slab model of the tetragonal HfO2 (101) surface (P42/nmc, free-standing, 6 cation layers), indexed on a 3.6 × 3.6 × 5.2 Å cell, bare, doped with 1 N for O and 1 F for O per 45 Å² cell, dopants in the second cation layer; r2SCAN+rVV10 (remark: not checked against measurements; includes the doped film's leaving its phase); mean number of cations bound to F: 3; mean F bond distance: 2.220 Å; mean Bader charge qB of fluorine: -0.81 e; mean number of cations bound to N: 4; mean N bond distance: 2.090 Å; mean Bader charge qB of nitrogen: -1.64 e